DFT results

At the r²SCAN+rVV10 level, orthorhombic InYBa2Se5 in Cmc21 shows a conduction-band effective mass along a of 0.18 m_0, a c-axis electron effective mass of 0.28 m_0 and a m_e* along b of 0.51 m_0.
At the DFT (r2SCAN) level, hexagonal Cu6GeNbS8 in P63mc shows a compression modulus of 65 GPa.
At the r²SCAN+rVV10 level, Fr2NaGdCl6 in Fm-3m shows a minimum gadolinium–chlorine bond distance d_min of 2.65 Å, a minimum sodium–chlorine bond distance d_min of 2.72 Å and a minimum francium–chlorine bond distance d_min of 3.80 Å.
According to DFT (r2SCAN), rhombohedral VPu3Na3S8 in R-3m has a magnitude of m_s(Pu) with SOC of 4.33 μ_B, a magnitude of m_s(V) with SOC of 1.82 μ_B and a total spin magnetic moment with spin-orbit coupling of 15.56 μB per formula unit.
According to DFT (r2SCAN), triclinic InCoLa3 in P1 has a minimum lanthanum–cobalt bond distance d_min of 2.23 Å and a minimum cobalt–indium bond distance d_min of 2.62 Å.
At the DFT (r2SCAN) level, triclinic Pt3Pd4Mo2 in P-1 shows a D(E_F) of 0.71 per eV per atom.
At the r²SCAN+rVV10 level, KPbScCl6 in P-31c shows an average electron effective mass of 40.00 m_0.
At the DFT (r2SCAN) level, tetragonal CuMnTi6 in I4/mmm shows a resistivity–mean free path product along the worst axis of 28.7 ×10⁻¹⁶ Ω m².